At the RPBE//rev-vdW-DF2 level, cyclo[CH(SiI$_{3}$)CHCHCHCH]* ⟶ cyclo[CH(SiI$_{2}$)CHCHCHCH]* + I* on CoSi$_{2}$(111) with Si termination (remark: not checked against measurements) shows a Δ$_{r}$E for separately adsorbed species of -0.74 eV. At the RPBE//rev-vdW-DF2 level, the reaction SiH2I* → SiH2* + I* on Si-terminated TaSi2(10-12) (remark: not checked against measurements; the surface itself rearranges) shows a Δ$_{r}$E for separately adsorbed species of -0.42 eV. At the r2SCAN+rVV10 level, the reaction Si-O + NH3 → Si-NH2 + H-O of one molecule with one Si-O bond in BPSG oxide with atomic ratios B/Si = 3/14 and P/Si = 2/14 (simulation cell Si$_{28}$B$_{6}$P$_{4}$O$_{75}$) (one bond chosen as representative, 1.61 Å long, coordination 4 O at the attacked Si and 2 Si at the leaving O, angle at that O 139°) (remark: this method missed its lab check on reaction energies; the glass is a bond-switching model; other bonds change too) shows an energy of reaction from the separated gas molecule and glass, negative when energetically favored of 0.67 eV. At the RPBE//rev-vdW-DF2 level, the surface reaction SiICH₂CHCH₂* → SiCH₂CHCH₂* + I* on the Ni-terminated δ-Ni₂Si(100) surface (axes b < a < c) (remark: not checked against measurements) shows a Δ$_{r}$E for separately adsorbed species of -0.58 eV. According to RPBE//rev-vdW-DF2, AlF* + H* → Al* + HF* on Al/Co-terminated CoAl(110) (remark: this method puts whole depositions too far uphill) has a Δ$_{r}$E for separately adsorbed species of 2.64 eV. According to RPBE//rev-vdW-DF2, the reaction ScI₃* + AlCl₂* → AlCl₂I* + ScI₂* on the Al/Sc-terminated Al₃Sc(111) surface (remark: this method puts whole depositions too far uphill) has a Δ$_{r}$E for separately adsorbed species of 0.77 eV. According to r2SCAN+rVV10, the reaction MoCl5 → MoCl5* (between the inhibitors) at a full inhibitor layer of ethanol (bound by EtOH → C2H5O* + ½ H2; 6.7 per nm²), less one molecule per cell, on clean W(110) (simulation cell cross-section 1.48 nm²) (remark: not checked against measurements; the inhibitors move aside, over an unknown barrier; the reference layer relaxed to a lower form) has a reaction energy from the separated reactants to the adsorbed products of -4.43 eV. At the r2SCAN+rVV10//rev-vdW-DF2 level, decomposition of adsorbed CHCCHC to adsorbed CHCCH and adsorbed atomic carbon on the Ir(111) surface (remark: not checked against measurements) shows a Δ$_{r}$E for separately adsorbed species of 0.07 eV. According to rev-vdW-DF2, SiCl$_{4}$* dissociation to SiCl$_{3}$* + Cl* on Si-terminated IrSi(011) (cell axes ordered b < a < c) (remark: not checked against measurements) has a Δ$_{r}$E for separately adsorbed species of -1.71 eV. At the RPBE//rev-vdW-DF2 level, the decomposition of surface-bound AlHCl$_{2}$ to surface-bound AlHCl and chlorine adatom on Co(0001) (remark: this method puts whole depositions too far uphill; a bond is so stretched that an adsorbate may be little more than its pieces) shows a Δ$_{r}$E for separately adsorbed species of -0.11 eV. At the optB88-vdW//rev-vdW-DF2 level, HBr* + O* → OH* + Br* on Mo$_{5}$Si$_{3}$ (110), Si-terminated surface (remark: not checked against measurements) shows a Δ$_{r}$E for separately adsorbed species of -1.29 eV. At the RPBE//rev-vdW-DF2 level, the formation of AlCl* and CH$_{3}$CH(CH$_{3}$)O* from Al(CH$_{3}$CH(CH$_{3}$)O)Cl* on the Al$_{3}$Ti(110) surface terminated by aluminum (remark: this method puts whole depositions too far uphill) shows a Δ$_{r}$E for separately adsorbed species of 0.49 eV. At the ωB97M-V//r2SCAN+rVV10 level, the reaction OH* + MeSO3H → O3SMe* + H2O (surface group's replacement) on hydroxylated (111) surface of MgO with 13.1 bridging OH nm⁻² (periodic surface cell, 0.91 nm²) (remark: not checked against measurements) shows a reaction energy ΔE, separated reactants → separated products of -1.25 eV, a reaction energy to the adsorbed product state, referenced to the separated reactants, before desorption of -1.78 eV and a desorption energy of the gas-phase product of 0.53 eV. At the RPBE//rev-vdW-DF2 level, the reaction CH3N(CH2)NH2* + O* → CH3N(CH)NH2* + OH* on Ru(0001) (remark: not checked against measurements) shows a Δ$_{r}$E for separately adsorbed species of 0.57 eV. At the optB88-vdW//rev-vdW-DF2 level, the reaction SiCl4* → SiCl3* + Cl* on Si-terminated C49-TiSi2(021) (axes a < c < b) (remark: not checked against measurements) shows a Δ$_{r}$E for separately adsorbed species of -1.15 eV. At the r2SCAN+rVV10 level, the reaction BuSH → SBu* + H* (by S-H scission; BuSH = butanethiol) on clean Cu(110) (simulation cell cross-section 1.08 nm²) (remark: not checked against measurements) shows a reaction energy with the products still adsorbed and the surface annealed, referenced to the separated reactants of -2.27 eV. According to ωB97M-V//r2SCAN+rVV10 with a CCSD(T) cluster correction, the reaction SiH2CH3* → SiH* + CH4(g) (elimination from an adsorbed fragment; the group's CH3 leaves with one of its own H atoms) at two bonded surface atoms (Si-SiH2CH3 and Si-H) on hydrogen-passivated silicon (110) surface outside the reaction site (periodic surface cell, 1.25 nm²) (remark: not checked against measurements) has an overall reaction energy, products separated of 2.04 eV, a ΔE$_{rxn}$ (adsorbed products, before desorption) of 1.86 eV and a desorption energy of the gas-phase product of 0.17 eV. At the RPBE//rev-vdW-DF2 level, surface decomposition of MoOI$_{4}$* to MoI$_{4}$* + O* on the Si termination of Mo$_{3}$Si(110) (remark: this method puts whole depositions too far uphill) shows a Δ$_{r}$E for separately adsorbed species of -0.32 eV. According to rev-vdW-DF2//r2SCAN+rVV10, the reaction C4H12NOSi* + H* → C4H13NOSi at a full inhibitor layer of bis(dimethylamino)dimethylsilane (bound by SiMe2(NMe2)2 + H* → SiC4H12N* + C2H7N; 1.4 per nm²) on native copper oxide modeled as Cu$_{2}$O(100) with 5.6 bridging OH nm⁻² (simulation cell cross-section 1.43 nm²) (remark: r2SCAN+rVV10 missed its lab check on layers' densities and losses; its electronic state is in doubt) has an E$_{rxn}$, separated final state of 3.21 eV and an E$_{des}$ of the gaseous product of 1.36 eV. At the optB88-vdW//rev-vdW-DF2 level, the reaction SiI2N(CH3)2* → N(CH3)2* + SiI2* on Si-terminated tetragonal MoSi2(112) (remark: not checked against measurements; a pose with a barely broken bond is lower) shows a Δ$_{r}$E for separately adsorbed species of 0.03 eV. At the RPBE//rev-vdW-DF2 level, the reaction CH3CHO* → CH3CO* + H* on Al-terminated RuAl(100) (remark: not checked against measurements) shows a Δ$_{r}$E for separately adsorbed species of 0.26 eV. According to r2SCAN+rVV10//rev-vdW-DF2, the decomposition of surface-bound Al(CH$_{3}$)$_{3}$F to surface-bound Al(CH$_{3}$)$_{3}$ and fluorine adatom on Mo(321) (remark: this method puts whole depositions too far uphill; a bond is so stretched that an adsorbate may be little more than its pieces) has a Δ$_{r}$E for separately adsorbed species of -0.94 eV. According to HSE06-D3(BJ)//r2SCAN+rVV10, the reaction [CHO2]* + Mo(CO)6 → [CHO2]Mo(CO)5* + CO at a full inhibitor layer of HCOOH (bound by HCOOH + OH* → CHO2* + H2O; 4.1 per nm²), less one molecule per cell, on amorphous SiO$_{2}$ with 4.1 OH per 100 Å² of surface (simulation cell cross-section 1.45 nm²) (remark: not checked against measurements; one patch of a glass that a learned potential made; the slab has a lower form) has a reaction energy from the separated reactants to the adsorbed products of 0.07 eV and an overall reaction energy, separated reactants to separated products of 0.25 eV. According to optB88-vdW//rev-vdW-DF2, the reaction TaCp(CO)4* → Ta(CO)4* + (Cp)* on Al-terminated Al3Ta(110) (remark: this method puts whole depositions too far uphill) has a Δ$_{r}$E for separately adsorbed species of -1.07 eV. According to HSE06-D3(BJ)//r2SCAN+rVV10, the reaction C (second layer) + Si (top layer) → C (top layer) + Si (second layer) (direct exchange between the top two layers; the two bonded atoms swap places directly, with no adatom or vacancy to help) on Cl-covered Si(001)-2×1, strained by +1.5% in its plane (2.44 nm² cell) (remark: not checked against measurements) has a reaction energy (ΔE$_{rxn}$) of 1.23 eV. According to RPBE//r2SCAN+rVV10, the etch step *TaBr3 + *Br → TaBr4(g) (the Ta is an adatom, and takes Br from the terrace) on Ta(110) with 3.3 Br per nm² on its terrace (1.23 nm² cell) (remark: not checked against measurements; its electronic state is in doubt) has a surface reaction energy before product desorption of 0.31 eV. At the optB88-vdW//rev-vdW-DF2 level, the reaction Ti(CH3)2Cp2* → Ti(cyclo[CCHCHCHCH])(CH3)2(Cp)* + H* on Si-terminated TiSi(210) (axes b < c < a) (remark: this method puts whole depositions too far uphill) shows a Δ$_{r}$E for separately adsorbed species of -0.36 eV. According to optB88-vdW//r2SCAN+rVV10, the reaction [C4H9O3P]H* + MoF6 → [C4H9O3P]MoF5* + HF at a full inhibitor layer of butylphosphonic acid (bound by BuPO3H2 + OH* → PC4H10O3* + H2O; 5.4 per nm²), less one molecule per cell, on amorphous Al$_{2}$O$_{3}$ with 7.2 OH per 100 Å² of surface (simulation cell cross-section 1.11 nm²) (remark: not checked against measurements; one patch of a glass that a learned potential made; the reference layer relaxed to a lower form; the slab has a lower form) has an overall reaction energy, separated reactants to separated products of -0.66 eV. According to rev-vdW-DF2//r2SCAN+rVV10, the reaction H* + H* → H2(g) (recombinative desorption) at neighbouring atoms of two dimers in one row (Ge-H and Ge-H) on otherwise clean Ge(001)-2×1 with one C atom as the first atom's dimer partner (periodic surface cell, 2.56 nm²) (remark: not checked against measurements; a structure isn't fully relaxed; its electronic state is in doubt) has a ΔE$_{rxn}$ (adsorbed products, before desorption) of 0.98 eV. According to rev-vdW-DF2, conversion of surface-bound cyclo[CCHCHCHCHCH] to cyclo[CCCHCHCHCH] by O adatoms, with OH* as co-product, on Rh(111) (remark: not checked against measurements) has a Δ$_{r}$E for separately adsorbed species of 0.67 eV. At the HSE06-D3(BJ)//r2SCAN+rVV10 level, the reaction Cl* + H* → HCl(g) (recombinative desorption) at the two atoms of one dimer (Si-Cl and Ge-H) on otherwise Cl-covered Si(001) with a (2×1) reconstruction (periodic surface cell, 2.36 nm²) (remark: not checked against measurements) shows an overall reaction energy, products separated of 2.60 eV, a ΔE$_{rxn}$ (adsorbed products, before desorption) of 1.95 eV and a desorption energy of the gas-phase product of 0.65 eV. According to r2SCAN+rVV10//rev-vdW-DF2, the dissociation of adsorbed Ti(NH$_{2}$)Br$_{4}$ into adsorbed Ti(NH)Br$_{4}$ and H on the N/Ti-terminated TiN(100) surface (remark: this method puts whole depositions too far uphill) has a Δ$_{r}$E for separately adsorbed species of 0.68 eV.